Simulation summary

- Mg2ZnO3 (P-3m1), -1.5% uniaxial strain along [0001], other dimensions held: DFT (PBEsol) (remark: without LO-TO splitting) maximum zone-center phonon frequency (no LO-TO splitting) 624 cm⁻¹
- rock-salt YS (Fm-3m): DFT-LDA (remark: without LO-TO splitting) maximum zone-center phonon frequency (no LO-TO splitting) 310 cm⁻¹